Crystal, Functional, Remark, log10 of the desorption rate constant in s⁻¹ at 200 °C, log10 of the desorption rate constant in s⁻¹ at 300 °C, log10 of the desorption rate constant in s⁻¹ at 400 °C
PF3 adsorbed on the Al/Ir-terminated IrAl(110) surface, detailed balance with unit sticking on r²SCAN+rVV10//rev-vdW-DF2, the same calculation in rev-vdW-DF2 missed its lab check on binding energies, -8.5, -4.2, -1.1
CH2NH_ads on molybdenum (111), detailed balance with unit sticking on r²SCAN+rVV10//rev-vdW-DF2, the same calculation in rev-vdW-DF2 missed its lab check on binding energies, -10.0, -5.2, -1.9
WI3* on Si-terminated t-WSi2(112), detailed balance with unit sticking on RPBE//rev-vdW-DF2, the same calculation in rev-vdW-DF2 missed its lab check on binding energies, -27.6, -19.6, -14.0
"C2H4/TiSi(210) (Si termination, lattice parameters b < c < a)", detailed balance with unit sticking on rev-vdW-DF2, this method missed its lab check on binding energies, 8.7, 10.0, 11.0